Computed values

Ti4ON4 (Cm) by DFT (r2SCAN) -> bulk modulus 241 GPa
AgFeF5 (C2/c) by r²SCAN+U -> shear modulus 21 GPa, Young's modulus 52 GPa
NiCoO2 (R-3m) by hybrid DFT (HSE06) -> largest atomic moment 2.60 μB, magnetisation 0.31 T, lead of parallel spins over the best other order -83 meV per magnetic atom
CuNiRu2O6 (C2/m) by r²SCAN+U -> largest atomic moment 1.56 μB, magnetisation 0.30 T, size of the spin polarisation at Fermi level 100 %, lead of parallel spins over the best other order -13 meV per magnetic atom